Calculated properties

| Crystal | Space group | Theory | Magnetization M [μB/atom] |
|---|---|---|---|
| YCaTe₂ | P4/nmm | DFT (r2SCAN) | 0.00 |
| Al₂Ga₂Au₃CuTe₈ | P4̄ | DFT (r2SCAN) | 0.00 |
| K₆O | P3̄m1 | DFT (r2SCAN) | 0.00 |
| TaOF₃ | I4/m | r²SCAN+rVV10 | 0.00 |